- reaction NiCp2(g) + HCHO(g) → Ni(s) + 2 CpH(g) + CO(g): RPBE//rev-vdW-DF2 (remark: this method missed its lab check, putting depositions too far uphill) electronic reaction energy -0.60 eV, reaction free energy with each gas at 1 bar (200 °C) -1.35 eV, reaction free energy with each gas at 1 bar (300 °C) -1.50 eV, reaction free energy with each gas at 1 bar (400 °C) -1.64 eV